First-principles data

Crystal, Symmetry, Theory, Result
RuAsTe, P21/c, r²SCAN with spin–orbit coupling, r2SCAN gap with the coupling 1.04 eV
MgOsF6, "R-3, No. 148", r²SCAN, volume 12.7 Å³/atom
C12H16CoN6O2S2, "P-1, No. 2", r²SCAN+rVV10, elastic constant (C45) 2.1 GPa; elastic constant (C46) 2.2 GPa; elastic constant (C56) 3.1 GPa
LiHgGaF6, "P-31c, No. 163", r²SCAN, volume 12.3 Å³/atom